Simulation summary

Calculations on MoCo2B4 (#71) ((101) surface orientation, [010] transport direction, no grain boundaries, purely diffuse surface scattering) with r2SCAN + a Boltzmann size-effect model (remark: not checked against measurements; its bulk resistivity comes from a calculation that missed its lab check) yield a thin-film resistivity at 295 K (5 nm thick) of 17.5 μΩ cm, a thin-film resistivity at 295 K (10 nm thick) of 13.4 μΩ cm and a thin-film resistivity at 295 K (20 nm thick) of 11.1 μΩ cm. With r2SCAN + a Boltzmann size-effect model, we obtain for ScPtGa (#62) ((101) surface orientation, [010] transport direction, no grain boundaries, purely diffuse surface scattering) (remark: not checked against measurements; its bulk resistivity comes from a calculation that missed its lab check) a thin-film resistivity at 295 K (5 nm thick) of 40.3 μΩ cm, a thin-film resistivity at 295 K (10 nm thick) of 33.6 μΩ cm and a thin-film resistivity at 295 K (20 nm thick) of 30.2 μΩ cm. Calculations on CaAg2 (#74) ((010) surface orientation, [100] transport direction, no grain boundaries, purely diffuse surface scattering) with r2SCAN + a Boltzmann size-effect model (remark: not checked against measurements; its bulk resistivity comes from a calculation that missed its lab check) yield a thin-film resistivity at 295 K (5 nm thick) of 13.0 μΩ cm, a thin-film resistivity at 295 K (10 nm thick) of 9.50 μΩ cm and a thin-film resistivity at 295 K (20 nm thick) of 7.57 μΩ cm. Calculations on YCoSi2 (Cmcm) ((100) top surface, current along [001], single crystal with fully diffuse surfaces) with r2SCAN + a Boltzmann size-effect model (remark: not checked against measurements; its bulk resistivity comes from a calculation that missed its lab check) yield a thin-film resistivity at 295 K (5 nm thick) of 22.9 μΩ cm, a thin-film resistivity at 295 K (10 nm thick) of 19.4 μΩ cm and a thin-film resistivity at 295 K (20 nm thick) of 17.5 μΩ cm. Calculations on Pd3Be (Cmcm) ((010) top surface, current along [100], single crystal with fully diffuse surfaces) with r2SCAN + a Boltzmann size-effect model (remark: not checked against measurements; its bulk resistivity comes from a calculation that missed its lab check) yield a thin-film resistivity at 295 K (5 nm thick) of 7.58 μΩ cm, a thin-film resistivity at 295 K (10 nm thick) of 5.96 μΩ cm and a thin-film resistivity at 295 K (20 nm thick) of 4.96 μΩ cm. Calculations on Nb5B6 (#65) (averaged over crystallographic orientations, no grain boundaries, Fuchs-Sondheimer p = 0, b > a) with r2SCAN + a Boltzmann size-effect model (remark: not checked against measurements; its bulk resistivity comes from a calculation that missed its lab check) yield a thin-film resistivity at 295 K (5 nm thick) of 24.4 μΩ cm, a thin-film resistivity at 295 K (10 nm thick) of 18.4 μΩ cm, a thin-film resistivity at 295 K (20 nm thick) of 15.2 μΩ cm and a thin-film resistivity at 295 K (50 nm thick) of 13.3 μΩ cm. With r2SCAN + a Boltzmann size-effect model, we obtain for LuAlSi (#63) ((101) surface orientation, [10-1] transport direction, no grain boundaries, purely diffuse surface scattering) (remark: not checked against measurements; its bulk resistivity comes from a calculation that missed its lab check) a thin-film resistivity at 295 K (5 nm thick) of 26.2 μΩ cm, a thin-film resistivity at 295 K (10 nm thick) of 20.1 μΩ cm and a thin-film resistivity at 295 K (20 nm thick) of 16.5 μΩ cm. With r2SCAN + a Boltzmann size-effect model, we obtain for Pd2In (#62) ((001) surface orientation, [010] transport direction, no grain boundaries, purely diffuse surface scattering) (remark: not checked against measurements; its bulk resistivity comes from a calculation that missed its lab check) a thin-film resistivity at 295 K (5 nm thick) of 20.8 μΩ cm, a thin-film resistivity at 295 K (10 nm thick) of 15.5 μΩ cm and a thin-film resistivity at 295 K (20 nm thick) of 12.6 μΩ cm. Calculations on LiRh3 (#44) ((101) surface orientation, [11-1] transport direction, no grain boundaries, purely diffuse surface scattering) with r2SCAN + a Boltzmann size-effect model (remark: not checked against measurements; its bulk resistivity comes from a calculation that missed its lab check) yield a thin-film resistivity at 295 K (5 nm thick) of 24.5 μΩ cm, a thin-film resistivity at 295 K (10 nm thick) of 20.6 μΩ cm and a thin-film resistivity at 295 K (20 nm thick) of 18.5 μΩ cm.